DFT results

Q: What does r2SCAN+rVV10 give for a Si atom (in C2H6ClSi; bonded to 2 C and Cl, and to O of the surface) of reacted SiMe2Cl2 (split into C2H6ClSi (on Ir and O) and Cl (on Ir)) on Ir(111), with a quarter layer of O in fcc hollows (2×2) (coverage 0.98 per nm²) (remark: other products may be lower)?
A: The Si–C bond length is 1.85 Å, the Si–Cl bond length is 2.19 Å, the adsorbate–surface Si–O bond length is 1.60 Å and the vertical position with respect to the top non-H surface atom prior to adsorption is 2.0 Å.